Calculated properties

monoclinic Cu2SiSe3 in P2_1/c, No. 14, biaxial ε∥ = -0.75%, (001) plane by DFT (PBEsol) → mean atomic volume 19.9 A^3/atom
cubic ZrNi4Sb in F-43m, No. 216, biaxial ε∥ = -1.2%, (001) plane by PET-OMat-S (machine-learned potential) → mean atomic volume 13.8 A^3/atom